crystal; space group; case; functional; result
Co7Pt; Fm-3m; +1% equibiaxial strain in (001); PBEsol+DMFT; "largest lasting moment of a d shell in the paramagnet 0.993 μB; largest instantaneous moment of a d shell 1.700 μB; mass enhancement of the quasiparticles 2.390"
corundum-type vanadium sesquioxide; -; -; PBEsol+DMFT; "largest lasting moment of a d shell in the paramagnet 1.640 μB; largest instantaneous moment of a d shell 2.066 μB; mass enhancement of the quasiparticles 4.984"
Fe2V; Fd-3m; -; PBEsol+DMFT; "largest lasting moment of a d shell in the paramagnet 0.530 μB; largest instantaneous moment of a d shell 1.944 μB; mass enhancement of the quasiparticles 1.656"
PdNi6Co3Sn2; P-3m1; on the lattice of PdNi6Au3Sn2; PBEsol+DMFT; "largest lasting moment of a d shell in the paramagnet 1.796 μB; largest instantaneous moment of a d shell 1.937 μB"
MnPd5Si; P4/mmm; +3.6% equibiaxial strain in (001), other strain components zero; PBEsol+DMFT; "largest lasting moment of a d shell in the paramagnet 4.223 μB; largest instantaneous moment of a d shell 4.292 μB"
palladium monogermanide (PdGe); F-43m; -; PBEsol+DMFT; "largest lasting moment of a d shell in the paramagnet 0.000 μB; largest instantaneous moment of a d shell 0.778 μB; mass enhancement of the quasiparticles 1.012"
C3NTi2V2; R-3m; -; PBEsol+DMFT; "largest lasting moment of a d shell in the paramagnet 0.133 μB; largest instantaneous moment of a d shell 1.735 μB; mass enhancement of the quasiparticles 1.183"
FePdS2; P-6m2; -2% [0001] uniaxial strain; PBEsol+DMFT; "largest lasting moment of a d shell in the paramagnet 0.543 μB; largest instantaneous moment of a d shell 1.759 μB; mass enhancement of the quasiparticles 1.520"
V2W3Sn; Cmmm; -; PBEsol+DMFT; "largest lasting moment of a d shell in the paramagnet 0.089 μB; largest instantaneous moment of a d shell 1.726 μB; mass enhancement of the quasiparticles 1.057"
2H-molybdenum ditelluride; -; +4.5% [11-20]/[0001] shear strain; PBEsol+DMFT; "largest lasting moment of a d shell in the paramagnet 0.081 μB; largest instantaneous moment of a d shell 1.785 μB"
FeMn3Ni3Pd; P4mm; -; PBEsol+DMFT; "largest lasting moment of a d shell in the paramagnet 3.667 μB; largest instantaneous moment of a d shell 3.795 μB"
AsFeMn2; F-43m; -0.5% [111] uniaxial strain; PBEsol+DMFT; "largest lasting moment of a d shell in the paramagnet 2.783 μB; largest instantaneous moment of a d shell 3.085 μB"